First-principles data

1. SiGe5N8 (space group Pm), neutral Ge vacancy (site 2 of 5), 28-atom cell, from the pure elements: PET-OMat-S (machine-learned potential) defect formation energy 8.86 eV
2. Li2AuAgCd4 (space group R3m), neutral Li-on-Ag antisite, 32-atom cell, from the pure elements: TPSS (remark: doubtful: it includes the strain energy of another functional's geometry) defect formation energy -0.51 eV
3. β′-MoO3, neutral Mo-site vacancy (site 1 of 2), molybdenum-rich, 32 atoms/cell: DFT-PBEsol defect formation energy 10.33 eV
4. tetragonal LaAgOS (space group P4/nmm), neutral O-site vacancy, 32-atom cell, μ_i = μ_i(pure element): PW91 (remark: doubtful: it includes the strain energy of another functional's geometry) defect formation energy 5.87 eV
5. trigonal ordered ZnSe0.5Te0.5 (space group P3m1), neutral Te-site vacancy (site 1 of 3), 36-atom cell, μ_i = μ_i(pure element): PET-OMat-S (machine-learned potential) defect formation energy 2.89 eV
6. tetragonal ordered Sn0.1Si0.4Ge0.5 (space group I-4m2), neutral Si interstitial, 30-atom cell, μ_i = μ_i(pure element): PET-MAD-S 1.6 (machine-learned potential) defect formation energy 3.86 eV
7. rock salt MgTe, neutral Mg-site vacancy, tellurium-rich, 54 atoms/cell: PBE+D3 (remark: doubtful: it includes the strain energy of another functional's geometry) defect formation energy 0.94 eV
8. trigonal Sn2GeSTe2 (space group P3m1), neutral Sn-site vacancy (3-fold site), 24-atom cell, μ_i = μ_i(pure element): PET-OMat-S (machine-learned potential) defect formation energy 0.55 eV
9. rock-salt KCl (space group Fm-3m), neutral K interstitial, 32-atom cell, Cl-rich: SevenNet-0 (machine-learned potential) defect formation energy 3.96 eV
10. tetragonal Li-Pb-In compound Li2PbIn (space group P4/mmm), neutral Pb-site vacancy, 32-atom cell, μ_i = μ_i(pure element): revPBE (remark: doubtful: it includes the strain energy of another functional's geometry) defect formation energy 0.63 eV
11. Ni3PSn2Cl (space group R3m), neutral Sn vacancy (7-fold site), 28-atom cell, from the pure elements: DFT-PBE defect formation energy 1.39 eV
12. RhO2 (space group P42/mnm), neutral Rh vacancy, 24-atom cell, O-rich: DFT-PBE defect formation energy 2.30 eV
13. SiC (space group C2), neutral Si-on-C antisite (site 3 of 3), 30-atom cell, C-rich: DFT (LDA) (remark: doubtful: it includes the strain energy of another functional's geometry) defect formation energy -1.42 eV
14. triclinic BiSbS3 (space group P-1), neutral Li interstitial defect, 30-atom cell, μ_i = μ_i(pure element): PET-OMat-S+D3(BJ) (machine-learned potential) defect formation energy -1.51 eV
15. wolframite-type ScTaO4, neutral Ta-on-Sc antisite, 24-atom cell, μ_i = μ_i(pure element): DFT (LDA) (remark: doubtful: it includes the strain energy of another functional's geometry) defect formation energy 4.62 eV
16. cubic ordered KTa0.5Nb0.5O3 (space group Fm-3m), neutral O interstitial, 30-atom cell, μ_i = μ_i(pure element): DFT-PBE defect formation energy 4.58 eV
17. rhombohedral CrCl3 (space group R-3), neutral Cl vacancy, 32-atom cell, Cl-rich: r2SCAN+rVV10 defect formation energy 2.90 eV
18. Ru3Ir5 (space group Amm2), neutral Ru-on-Ir antisite (site 3 of 3), 32-atom cell, Ir-rich: DFT-PBEsol defect formation energy -0.11 eV
19. trigonal Si2CGe (space group P3m1), neutral Ge-site vacancy (site 1 of 3), 36-atom cell, μ_i = μ_i(pure element): DFT-PBEsol (remark: doubtful: it includes the strain energy of another functional's geometry) defect formation energy 0.01 eV
20. KZnLaH6 (space group P3m1), neutral K vacancy, 54-atom cell, from the pure elements: PW91 (remark: doubtful: it includes the strain energy of another functional's geometry) defect formation energy 1.76 eV
21. WMoSe2S2 (space group P-6m2), neutral S-on-W antisite, 24-atom cell, from the pure elements: DFT-PBE (remark: doubtful: it includes the strain energy of another functional's geometry) defect formation energy 5.39 eV
22. cubic Sr-Pt compound SrPt2 (space group Fd-3m), neutral O interstitial defect, platinum-rich, 24 atoms/cell: MACE-MPA-0 (machine-learned potential) defect formation energy -0.84 eV
23. cubic Sc-Zn-Al compound Sc2ZnAl (space group Fm-3m), neutral Zn-on-Al antisite, 32-atom cell, μ_i = μ_i(pure element): PET-MAD-S 1.6 (machine-learned potential) defect formation energy 0.15 eV
24. orthorhombic Ga2AlP2As (space group Imm2), neutral As-on-Ga antisite (next to 4 P), 30-atom cell, μ_i = μ_i(pure element): DFT-PBE (remark: doubtful: it includes the strain energy of another functional's geometry) defect formation energy 2.43 eV